Calculations on Ca on Hf's site next to a vacancy of O in monoclinic HfO2 [P21/c] (charge +1, spin 1/2, on the O site with 3 Hf at a mean 2.08 Å, about C1 symmetry, nucleus: Hf with 7 O at 2.02 to 2.24 Å, 2.12 Å from the atom with the most spin) with r2SCAN on HSE06 geometries (remark: this charge is never the stable one; the isotropic part lacks core polarization) yield an isotropic component of the ¹⁷⁷Hf hyperfine tensor of -18.2 MHz and an axial part (A∥ − A_iso)/2 of the ¹⁷⁷Hf hyperfine tensor of -0.50 MHz.